First-principles data

At the LDA level, Rb3Sc3TeSe5 (No. 8) (remark: doubtful: it includes the strain energy of another functional's geometry) shows a ΔE_mix vs. R-3m RbScTe2 and R-3m RbScSe2 of 9.899 meV per atom.

According to LDA, Rb3Sc3Te4Se2 (No. 12) (remark: doubtful: it includes the strain energy of another functional's geometry) has a ΔE_mix vs. R-3m RbScTe2 and R-3m RbScSe2 of 13.70 meV per atom.